Computed values

formula & space group & system & method & remark & E_vac − E_CBM [eV] & experimental value \\
\hline
Cu2HgGeSSe3 (010) surface & Cm, no. 8 & slab thickness = 16.1 Å & GGA-PBEsol & - & 4.9 & - \\
MnPt3O8 & R-3m, no. 166 & free-standing 2D crystal, 2 ML & r²SCAN & not the ground state & 5.9 & - \\
BeZn3Te4 (100) surface & I-42m, no. 121 & slab thickness = 8.9 Å & r²SCAN+D3(BJ) & - & 4.5 & - \\
La2STe2 & Cmc21 & (100) surface, 9.0 Å film & rev-vdW-DF2 & - & 3.5 & - \\
SnI2O6F2 & P21 & sheet, 2 layers & HSE06+D3 & doubtful & 3.2 & - \\
SnS2 & R-3m, no. 166 & free-standing 2D crystal, thickness 1 layer & r²SCAN+rVV10 & - & 5.2 & SnS2 (P-3m1): electron affinity 4.16 eV (single crystal, 300 K, slight surface contamination, possible band bending, XPS and IPES) \\
Cd3S2Te & Imm2 & (100) surface, 8.5 Å film & r²SCAN & - & 4.0 & - \\
Sr2CoTcO6 (100) surface & I4/m, no. 87 & slab thickness = 5.5 Å & r²SCAN & not the ground state & 3.7 & - \\
InGa2As2Sb & I-4m2 & (100) surface, 4.2 Å film & optPBE-vdW & - & 4.2 & - \\
KBiTe2 (10-10) surface & R-3m, no. 166 & slab thickness = 7.8 Å & HISS & - & 4.2 & - \\
tolovkite (IrSbS) & P213, no. 198 & (001) surface, slab thickness = 9.0 Å & HSE & - & 4.4 & - \\
HfO2 & - & (100) surface slab, approximately 7 Å thick & HSEsol & - & 1.7 & - \\